crystal & system & method & remark & mixing energy relative to isostructural As2S3 and As2Se3 sheets [meV per atom] \\
\hline
As4Se5S & 2D slab & r²SCAN & doubtful: it includes the strain energy of another functional's geometry & 4.751 \\